First-principles data

[DFT-LDA] As1 C2 Hf4 Se1 (space group P-6m2, No. 187), ε_biax = -0.75% in the (0001) plane: DOS near EF (about ±0.2 eV) = 0.319 states/eV per atom
[HSE06+D3(BJ)] 1T-ZrTe₂ (space group P-3m1, No. 164), +1% uniaxial deformation along [11-20]: DOS near EF (about ±0.2 eV) = 0.124 states/eV per atom
[PET-OMat-S (machine-learned potential)] PtCo3Ag3Cu (space group P-4m2): K0 = 142 GPa
[r2SCAN+D3(BJ)+SOC] C5H7F2N5 (space group Pnma): hole effective mass mh* harmonically averaged over directions = 2.769 m₀
[r2SCAN meta-GGA] Ga3AlN4 (space group P3m1): lattice parameter along the a axis = 3.167 angstrom, lattice parameter c = 20.58 angstrom, crystal density = 5.428 g/cc, mean nearest-neighbour distance = 1.925 angstrom, minimum first-shell coordination distance d_min of Al = 1.890 angstrom, longest Al–X distance (X = first-shell neighbor) = 1.915 angstrom
[PBE0@PBE] rutile GeO₂, uniaxially strained by +1% along [100], zero transverse strain: theoretical Eg = 4.07 eV; vs measured: unstrained GeO2 (rutile, P42/mnm): band gap 4.68 eV
[r2SCAN meta-GGA] Co5 Ni2 Pd1 (space group R3m, No. 160): V/N = 11.4 Å³ per atom
[SevenNet-l3i5 (machine-learned potential)] P1 Sc5 Se4 (space group I4/m, No. 87): formation enthalpy = -1.68 eV/atom
[r2SCAN meta-GGA] Bi1 Ir1 Sb1 Zr6 (space group P-6, No. 174): lattice parameter along the a axis = 7.929 angstrom, lattice parameter c = 3.679 angstrom, crystal density = 8.874 g/cc, mean nearest-neighbour distance = 2.866 angstrom
[DFT-LDA] Ba2PbWO6 (space group C2/m): V/N = 15.6 Å³ per atom
[HSE06+D3(BJ)] C26H26S2 (space group P-1), at 2 GPa (remark: doubtful: the cell isn't fully relaxed): CBM effective mass = 2.48 m₀
[HLE17] NiAs-type MgTe (space group P6₃/mmc, No. 194): hole effective mass mh* harmonically averaged over directions = 0.392 m₀
[SOGGA] RhNi3Cu3Al (space group R3m): DOS near EF (about ±0.2 eV) = 0.829 states/eV per atom
[HSE03] F1 I1 Pb1, 2D sheet: CBM effective mass = 0.31 m₀
[r2SCAN meta-GGA] Ti6MnCo (space group Cmmm): V/N = 15.0 Å³ per atom
[HSE06 hybrid DFT] Mg3 Nb6 O11 (space group P-3m1, No. 164): theoretical lowest direct bandgap = 1.720 eV